DFT results

| Compound | Symmetry | Theory | Formation energy [eV/atom] |
|---|---|---|---|
| Pd9 Sb2 Ti1 | P4/mmm | r2SCAN meta-GGA | -0.5 |
| WCrCoIr | Pmmm | r2SCAN meta-GGA | 0.0 |
| Ba2 O9 Rb14 | P-3 | r²SCAN+rVV10 | -1.4 |
| La2RhZn16 | R3m | r2SCAN meta-GGA | -0.3 |
| As2 Ba2 Pd3 | P21/c | r²SCAN+rVV10 | -0.9 |
| O6 Ru1 Te1 Tl1 | P312 | r2SCAN meta-GGA | -1.0 |
| Ag2 La2 Sn1 | P4/mbm | r2SCAN meta-GGA | -0.5 |
| Ir1 Rh5 Zn6 | Cmmm | r2SCAN meta-GGA | -0.4 |
| Cs4LaNp3O12 | I4/mmm | r²SCAN+U | -2.9 |
| Y3Rh7Zn2 | R-3m | r2SCAN meta-GGA | -0.7 |
| TiV2Cr2 | Cmcm | r2SCAN meta-GGA | 0.1 |
| EuCmZrVO6 | Cm | r²SCAN+U | -3.4 |
| Au2 Sr1 Te2 | P-3m1 | r²SCAN+rVV10 | -0.7 |
| O12 Se2 Tl1 V3 | P63 | r²SCAN+rVV10 | -1.9 |
| Ni2 Zn20 Zr1 | Fd-3m | r2SCAN meta-GGA | -0.2 |
| BaLa3Ru | Pmmm | r2SCAN meta-GGA | -0.2 |
| C6 Cs2 Ir1 Li1 N6 | Fm-3m | r2SCAN meta-GGA | -0.3 |
| Cu4 Ga3 In1 Y2 | P-4m2 | r2SCAN meta-GGA | -0.4 |
| I8 Pu2 Rb1 Sr1 | P2/m | r²SCAN+U | -1.6 |
| K2 Pb1 Te4 U1 | P2/m | r²SCAN+rVV10 | -1.1 |
| Br2 Cl4 K2 Re1 | C2/m | r²SCAN+rVV10 | -1.5 |
| Fr1 H4 N2 O2 P1 | P43212 | r2SCAN meta-GGA | -1.1 |
| Ba1 F2 O1 Se2 Sr1 Ti2 | I4mm | r2SCAN meta-GGA | -2.8 |
| HfZrO | P21/c | r2SCAN meta-GGA | -1.9 |
| C1 Cl1 Pu1 | C2/m | r²SCAN+rVV10 | -1.3 |
| Br1 Cl1 I1 O1 Ta1 | C2/m | r²SCAN+rVV10 | -1.7 |
| C14H18ClCuN4S2 | P-1 | r²SCAN+rVV10 | -0.1 |
| B1 O5 Si1 Y1 | P3121 | r2SCAN meta-GGA | -3.2 |
| MgCo6As2P2 | Amm2 | r2SCAN meta-GGA | -0.3 |
| Se1 Te1 U1 | Pnma | r²SCAN+rVV10 | -1.3 |
| Ti2InS | R3m | r2SCAN meta-GGA | -0.9 |
| I8 K2 Mn3 | C2/m | r²SCAN+U+rVV10 | -1.1 |